{"formula": "a-In–Ga–Zn–O with cation ratio In:Ga:Zn = 10:1:1", "case": "In atom (neighbours O at 2.06, 2.08, 2.12 and 2.25 Å; H at 1.81 Å; nearest metal In at 3.14 Å; 1.81 Å from the defect) at an O vacancy holding one H (charge -1; as H on metal; the missing O was bonded to 4 In; nearest metals In at 2.2 Å, In at 2.2 Å, In at 2.2 Å, In at 2.3 Å and In at 3.6 Å)", "xc": "LAK on r2SCAN geometries", "remark": "such values missed their lab check, which had only other elements; a learned potential made the glass; it may ionize in a larger cell; metals trap two of the electrons, and in HSE06 such forms are almost never as stable as charge +1; the sign means little, as η is near 1", "quadrupole coupling C_Q of ¹¹⁵In [MHz]": -116, "field-gradient asymmetry η": 0.95}
{"formula": "4H-SiC(0001) surface with one OH group bonded to each topmost Si", "case": "reaction O-H* + MoCl5 → O-MoCl4* + HCl, 0.98 nm² cell, gas at 10 Pa", "xc": "transition-state theory on optB88-vdW//r2SCAN+rVV10", "remark": "r2SCAN+rVV10 missed its lab check on sticking probabilities; a higher saddle may lie on the way; on the hexagonally stacked one of this polytype's two terraces", "Arrhenius activation energy of the reaction from the adsorbed state (250 °C) [eV]": 0.59, "log10 of the rate constant of the reaction from the adsorbed state in s⁻¹ (250 °C)": 4.8, "log10 of the reverse rate constant in s⁻¹ (250 °C)": 3.9, "log10 of the reaction probability per collision (250 °C)": -7.3}
{"formula": "O atom loss from gas-phase ReOCl⁻ to give ReCl⁻", "xc": "ωB97M-V//ωB97X-D3(BJ)", "remark": "not checked against measurements; includes a large, rough spin-orbit shift", "dissociation energy at 0 K [eV]": 6.98}
{"formula": "β-Ga2O3", "case": "Te on the O site, on the O site with 3 Ga neighbours at a mean 1.91 Å, net spin 0 μB at charge +2 and 1 μB at charge +1", "xc": "DFT-HSE06", "remark": "a lower electronic state was found; one charge is never the lowest (negative U); one vibration describes it poorly; from an extrapolated curve; such barriers missed their lab check, and real ones can be far lower", "classical capture barrier from the configuration-coordinate curves (electron capture at charge +2) [eV]": 0.00}
{"formula": "zinc-blende GaP", "sg": "F-43m", "case": "Mg on Ga's site", "lab value": "GaP (F-43m): defect level above the valence band = 0.06 eV (for Mg, acceptor); GaP (zincblende, F-43m): defect level above the valence band = 0.0599 eV (for Mg, shallow acceptor, Ga site)", "xc": "HSE06 + a hydrogenic model with r2SCAN's band mass", "remark": "not checked against measurements", "transition level above valence band (0/-1) [eV]": 0.06, "transition level below conduction band (0/-1) [eV]": 2.20}
{"formula": "Bi adatom on free-standing 1L 1H-TaS2 with one V_Ta point defect", "xc": "rev-vdW-DF2", "remark": "not checked against measurements; leaving the opening costs more", "barrier to pass through the sheet from where it lands [eV]": 1.07}
{"formula": "V_O filled by one H in amorphous InGaZnO4 (cooling rate = 3 K/ps)", "case": "charge 0, with H bonded to Zn at 1.52 Å, Zn at 2.11 Å, and 2.14 Å from the nearest O", "xc": "DFT-r2SCAN", "remark": "a learned potential made the glass", "Bader charge of H [e]": -0.39}
{"formula": "CaAg2", "sg": "Imma", "case": "r2SCAN structure, axes a < b < c", "xc": "DFT-r2SCAN", "product ρλ of resistivity and mean free path (constant mean free path, along a) [×10⁻¹⁶ Ω m²]": 12.1, "product ρλ of resistivity and mean free path (constant mean free path, along b) [×10⁻¹⁶ Ω m²]": 19.3, "product ρλ of resistivity and mean free path (constant mean free path, along c) [×10⁻¹⁶ Ω m²]": 15.9, "product ρλ of resistivity and mean free path (constant mean free path, from the conductivity's mean over directions) [×10⁻¹⁶ Ω m²]": 15.2}
{"formula": "yttrium-doped HfO2, monoclinic P21/c polymorph, 12.5% cation-site substitution, 3.12% of O sites vacant as compensation", "case": "stress-free, one quasi-random Hf28Y4O62 cell", "xc": "DFT-r2SCAN", "mean static permittivity (at fixed strain)": 17.5, "lowest principal static permittivity (at fixed strain)": 15.1, "middle principal static permittivity (at fixed strain)": 17.8, "highest principal static permittivity (at fixed strain)": 19.4}
{"formula": "SiO2(101) surface (α-cristobalite) bearing 4.9 OH/nm² as single silanols", "case": "reaction O-HfCl3* + iPrOH → O-HfCl2(OiPr)* + HCl (co-reactant's ligand exchange; following O-H* + HfCl4 → O-HfCl3* + HCl; the grafted Hf is bonded to one O and one OH of the surface), 1.63 nm² cell", "xc": "r2SCAN+rVV10", "remark": "not checked against measurements", "adsorption energy before reaction (negative if bound) [eV]": -1.24, "reaction energy (from the separated reactants to the separated products) [eV]": 0.01, "reaction energy (from the separated reactants to the separated products, at the best site found) [eV]": -0.10, "reaction energy (from the separated reactants to the adsorbed products, before desorption) [eV]": -0.35, "desorption energy of the gaseous product [eV]": 0.35}
{"formula": "hydrogenated amorphous silicon-carbon alloy (a-SiC:H) with 42 at.% H (model composition Si40C44H60)", "case": "one Ne atom, at one cell's lowest site, centred 2.13 Å from the nearest atom of the undisturbed glass, closest contact Ne to H 2.15 Å, at rest", "xc": "r2SCAN+rVV10", "remark": "the glass is a bond-switching model", "Bader charge of Ne [e]": -0.03, "largest displacement of an atom of the glass [Å]": 0.10, "strain energy of the glass [eV]": 0.01}
{"formula": "gas-phase reaction Ir(MeCp)(C2H4)2 → Ir(MeCp)(C2H4) + C2H4", "xc": "a collision-limit estimate on CCSD(T)//PBE0-D3(BJ)", "remark": "not checked against measurements", "log10 of an upper bound on the high-pressure rate constant in s⁻¹ (200 °C)": -3.0, "log10 of an upper bound on the high-pressure rate constant in s⁻¹ (300 °C)": 0.8, "log10 of an upper bound on the high-pressure rate constant in s⁻¹ (400 °C)": 3.4}
{"formula": "*C2H2 + *O → *CHC + *OH on Ir(111)", "xc": "rev-vdW-DF2", "remark": "not checked against measurements", "reaction energy (each species adsorbed separately) [eV]": 0.82}
{"formula": "the reaction cyclo[CCCHCHCHCH]* → cyclo[CCCCHCHCH]* + H* on Si-terminated tetragonal WSi2(112)", "xc": "harmonic transition-state theory on optB88-vdW//rev-vdW-DF2", "remark": "the same calculation in rev-vdW-DF2 missed its lab check on barriers; a much lower path may exist", "log10 of the forward rate constant in s⁻¹ (200 °C)": -2.1, "log10 of the forward rate constant in s⁻¹ (300 °C)": 0.4, "log10 of the forward rate constant in s⁻¹ (400 °C)": 2.2, "log10 of the backward rate constant in s⁻¹ (300 °C, per site at unit coverages)": -2.6}
{"formula": "antipolar orthorhombic (Pbca) Hf0.5Zr0.5O2 with uncompensated vacancies on 3.12% of the O sites", "case": "stress-free, one quasi-random Hf16Zr16O62 cell", "xc": "r2SCAN+rVV10", "mean Bader charge of Hf [e]": 2.72, "mean Bader charge of Zr [e]": 2.55, "mean Bader charge of O [e]": -1.36}
{"formula": "a-In–Ga–Zn–O with cation ratio In:Ga:Zn = 2:1:1", "case": "In atom (bonded to 6 O; 3.44 Å from the defect) at an O vacancy holding one H (charge -1; as H on metal; the missing O was bonded to 1 In, 1 Ga and 1 Zn; nearest metals In at 2.2 Å, In at 2.6 Å, Ga at 3.3 Å, Zn at 3.6 Å and Ga at 3.8 Å)", "xc": "LAK on r2SCAN geometries", "remark": "such values missed their lab check, which had only other elements; a learned potential made the glass; it may ionize in a larger cell; metals trap two of the electrons, and in HSE06 such forms are almost never as stable as charge +1; includes a lasting rearrangement of the glass", "quadrupole coupling C_Q of ¹¹⁵In [MHz]": -135}
{"formula": "cubic CdS", "sg": "F-43m", "case": "Zr on the Cd site", "xc": "DFT-HSE06", "distance from the Zr atom to its nearest neighbour, S (charge +2) [Å]": 2.42, "displacement of the Zr atom from the lattice site (charge +2) [Å]": 0.04, "distance from the Zr atom to its nearest neighbour, S (charge +1) [Å]": 2.49, "displacement of the Zr atom from the lattice site (charge +1) [Å]": 0.04}
{"formula": "ZrO2 in the tetragonal P42/nmc phase with 6.25% lanthanum and 6.25% tantalum substitution on the cation sublattice", "case": "clamped to the polar phase's (001) plane at -2% biaxial strain, in its own lowest orientation, one quasi-random Zr28La2Ta2O64 cell", "xc": "DFT-PBEsol", "remark": "the same calculation in r2SCAN+rVV10 missed its lab check", "mean static permittivity (at fixed strain)": 49.1, "static permittivity normal to the film (at fixed strain, with its fourfold axis along the film's normal)": 25.2, "lowest principal static permittivity (at fixed strain)": 24.9, "middle principal static permittivity (at fixed strain)": 52.0, "highest principal static permittivity (at fixed strain)": 70.5}
{"formula": "single Nb atom on suspended single-layer 1T-ZrS2 with one V_S in the top face", "xc": "rev-vdW-DF2 on r2SCAN+rVV10 geometries", "remark": "the same calculation in r2SCAN+rVV10 missed its lab check", "binding energy (at its deepest site, against the free atom, positive if bound) [eV]": 5.99, "energy relative to the free atom (at the transition state for passing through) [eV]": -4.01, "energy relative to an adatom on the pristine sheet (at its deepest site) [eV]": -0.21, "energy relative to an adatom on the pristine sheet (at the transition state for passing through) [eV]": 1.78}
{"formula": "C at the (11-22)[1-100] symmetric tilt grain boundary in hcp Ru", "case": "interstitial, 1.06 solute atoms per nm²", "xc": "PBEsol + Landauer transport", "remark": "the same calculation in r2SCAN missed its lab check on pure metals' clean boundaries; may not be converged", "specific resistance added to the clean boundary's [fΩ m²]": 0.005, "specific resistance [fΩ m²]": 0.399, "mean electron reflection probability [%]": 40.0, "Landauer conductance per area [×10¹⁵ S/m²]": 1.003}
{"formula": "non-crystalline Ga-Zn oxide of metal composition Ga:Zn = 1:1", "case": "O atom (bonded to 2 Ga and 2 Zn; 3.05 Å from the defect) at interstitial H (charge -1; as a hydroxyl; nearest metals Ga at 2.2 Å, Ga at 2.4 Å, Zn at 2.4 Å, Zn at 2.6 Å and Zn at 2.7 Å)", "xc": "DFT-r2SCAN", "remark": "not checked against measurements; a learned potential made the glass; metals trap two of the electrons, and in HSE06 such forms are almost never as stable as charge +1; includes a lasting rearrangement of the glass; without the cell's charged background, about 0.2 eV higher per unit of positive charge; with the core hole its sign may differ", "initial-state O 1s binding-energy shift (relative to its element's mean in the defect-free film) [eV]": 0.12, "initial-state O 1s binding-energy shift (relative to the same atom without the defect) [eV]": 0.02}
{"formula": "BH2N(CH3)2 adsorbed on W(110)", "xc": "rev-vdW-DF2", "remark": "this method missed its lab check on binding energies", "harmonic free energy of adsorption at 10 Pa (200 °C) [eV]": -1.38, "harmonic free energy of adsorption at 10 Pa (300 °C) [eV]": -1.10, "harmonic free energy of adsorption at 10 Pa (400 °C) [eV]": -0.81}
{"formula": "m-ZrO2 (111) slab in vacuum (P21/c, 5 cation layers)", "case": "with 1 × (O added as a peroxide) on each face per 49 Å² cell", "xc": "one-shot HSE06 on r2SCAN+rVV10 orbitals and geometries", "remark": "this method missed its lab check; the k-mesh can miss a band edge", "ionisation energy (from the bulk band edge, mean of both faces) [eV]": 8.18}
{"formula": "initially bare m-HfO2(-111) after substitution of 0.8 O/nm² by 2 Cl per O removed", "case": "1.31 nm² cell", "xc": "r2SCAN+rVV10", "shift of the vacuum level from the unmodified surface (against the potential deep in the slab) [eV]": 0.33}